First-principles data

tetragonal Sc<sub>2</sub>Al<sub>2</sub>Ge<sub>2</sub>C (I4/mmm, No. 139) | DFT (r2SCAN) | Al quadrupolar coupling constant C<sub>Q</sub> (absolute value) 15.6 MHz | highest nuclear quadrupole resonance frequency of aluminum 4.47 MHz | principal component of the electric field gradient at the germanium site 1.56 ×10²¹ V/m² | electric field gradient asymmetry η at the germanium nucleus 0.00 | Ge quadrupolar coupling constant C<sub>Q</sub> (absolute value) 7.38 MHz | highest nuclear quadrupole resonance frequency of germanium 1.23 MHz